Computed values

θ-CuAl2 with Cu substituted on Al sites at the (112)[1-10] symmetric tilt grain boundary, substituting on the most open Al site, one antisite atom per 0.83 nm² by r2SCAN (remark: not checked against measurements) -> ΔE_seg from a substitutional site in bulk CuAl2 (negative = attractive) -0.26 eV